Computed values

* PbFe2O4 (space group Cc), +2.25% shear strain between [010] and [001]: CHGNet 0.3.0 (machine-learned potential) strain energy Es 0.330 meV/atom, shear stress τ 0.289 GPa
* LaBiAl₂O₆ (space group P4/mmm): PBE0@PBE theoretical band gap 5.03 eV